Calculated properties

HfAu4 (Pnma) was studied in DFT (r2SCAN), where its shear modulus of elasticity equals 46.6 GPa, its Young's modulus E equals 128 GPa, its Poisson coefficient equals 0.37, its density ρ equals 18 g/cm^3, its bulk modulus of elasticity equals 163 GPa and its AU equals 0.63.
Within DFT (r2SCAN), YThPd6 (P4/mmm) is found to have a 4d-projected local density of states at the Fermi level per eV per yttrium atom of 0.19, a 6d-projected local density of states at the Fermi level per eV per thorium atom of 0.21, a 5f-projected local density of states at the Fermi level per eV per thorium atom of 0.060 and a 4d-projected local density of states at the Fermi level per eV per palladium atom of 0.027.